DFT results

## monoclinic WMo2SSe5 (space group Cm), 2D slab, 1-layer
r²SCAN+D3(BJ) results
hole effective mass (harmonic mean over directions): 0.538 m_e

## rhombohedral Fe5Co2 (space group R-3m)
r2SCAN results
N(E) within ~0.2 eV of EF: 0.300 states/eV per atom
spin polarization near the Fermi level: -24.15 %
largest single-site spin moment (m_max): 2.840 Bohr magnetons

## Fe3Si4 (space group C2/m), (010) surface, 7.2 Å film
MS1 results
N(E) within ~0.2 eV of EF: 0.522 states/eV per atom
spin polarization near the Fermi level: -2.98 %
largest single-site spin moment (m_max): 2.268 Bohr magnetons

## monoclinic ordered VW2.5Mo2.5 (space group C2/m), neutral vanadium vacancy (Vac_V), 36-atom supercell, referenced to the pure elements
PBEsol results
formation energy: 3.97 eV

## tetragonal BaY4In5 (space group P4/mmm), (110) facet, 10.7 Å thick
PBEsol results
N(E) within ~0.2 eV of EF: 0.712 states/eV per atom

## orthorhombic Fe2CoNi5 (space group Pbam)
PBEsol results
N(E) within ~0.4 eV of EF: 0.807 states/eV per atom
spin polarization near the Fermi level: -51.43 %
largest single-site spin moment (m_max): 2.797 Bohr magnetons

## monoclinic Ca2HgBr6 (space group C2/m), 2D slab, 2-layer slab
r²SCAN+D3(BJ)-ATM results
ionisation energy: 7.46 eV

## YAlSi, (110) film, about 7 Å thick (on the ordered crystal's own axes), with Cd for the outermost Al
PBEsol results
average nearest-neighbour interatomic distance: 2.590 angstrom
vertical distance between the top and bottom atoms: 5.838 angstrom
nearest-neighbour distance from a substitution site to the rest of the slab: 2.563 angstrom